| Formula | Space group | Functional | Result |
|---|---|---|---|
| Fe | Fd-3m | r2SCAN | Fe 3d PDOS per atom integrated over occupied states 6.8; centre of gravity of the occupied Fe 3d states with respect to the Fermi energy -2.59 eV |
| Sc2IrGa | P4/mmm | r2SCAN | Sc 3d PDOS per atom integrated over occupied states 1.9; centre of gravity of the occupied Sc 3d states with respect to the Fermi energy -2.63 eV; Ir 5d PDOS per atom integrated over occupied states 8.1; centre of gravity of the occupied Ir 5d states with respect to the Fermi energy -3.21 eV; Ga 4s PDOS per atom integrated over occupied states 1.2; centre of gravity of the occupied Ga 4s states with respect to the Fermi energy -6.73 eV |
| Y6Pt13Ga4 | Im-3m | r2SCAN | Ga 4p PDOS per atom integrated over occupied states 2.3; centre of gravity of the occupied Ga 4p states with respect to the Fermi energy -4.15 eV |
| LaMgCu2Ge2 | P-3m1 | r2SCAN | Ge 4s PDOS per atom integrated over occupied states 1.5; centre of gravity of the occupied Ge 4s states with respect to the Fermi energy -8.66 eV; Ge 4p PDOS per atom integrated over occupied states 3.5; centre of gravity of the occupied Ge 4p states with respect to the Fermi energy -2.70 eV |
| Sc2Al | P6_3/mmc | r2SCAN | Sc 3d PDOS per atom integrated over occupied states 1.8; centre of gravity of the occupied Sc 3d states with respect to the Fermi energy -1.27 eV; Al 3p PDOS per atom integrated over occupied states 2.8; centre of gravity of the occupied Al 3p states with respect to the Fermi energy -1.81 eV |
| Ba4Ag2Ga | R-3m | r2SCAN | Ba 5p PDOS per atom integrated over occupied states 6.0; centre of gravity of the occupied Ba 5p states with respect to the Fermi energy -14.34 eV; Ag 4d PDOS per atom integrated over occupied states 9.9; centre of gravity of the occupied Ag 4d states with respect to the Fermi energy -4.77 eV; Ga 4s PDOS per atom integrated over occupied states 1.7; centre of gravity of the occupied Ga 4s states with respect to the Fermi energy -5.45 eV |
| Ca3Rh2Sb3 | Cmcm | r2SCAN | Rh 4d PDOS per atom integrated over occupied states 8.7; centre of gravity of the occupied Rh 4d states with respect to the Fermi energy -2.28 eV; Sb 5s PDOS per atom integrated over occupied states 1.7; centre of gravity of the occupied Sb 5s states with respect to the Fermi energy -9.77 eV; Sb 5p PDOS per atom integrated over occupied states 4.0; centre of gravity of the occupied Sb 5p states with respect to the Fermi energy -3.09 eV |
| tellurite (TeO2) | - | r2SCAN+rVV10 | Te 5s PDOS per atom integrated over occupied states 1.4; band center ε_5s − E_VBM of occupied Te states -8.45 eV; Te 5p PDOS per atom integrated over occupied states 1.9; band center ε_5p − E_VBM of occupied Te states -4.66 eV; O 2p PDOS per atom integrated over occupied states 5.0; band center ε_2p − E_VBM of occupied O states -3.18 eV |